{"compound": "Al2AsP", "space_group": "P-4m2", "method": "LAK", "mixing enthalpy with respect to F4̄3m AlAs and F4̄3m AlP [meV atom⁻¹]": 9.942}